Zn$_3$In$_2$N$_4$ (space group P4$_2$/nmc) | DFT (r2SCAN) | atomic volume 13 Å^3/atom
BaAg$_4$O$_3$ (space group P4/mmm) | DFT (r2SCAN) | atomic volume 16 Å^3/atom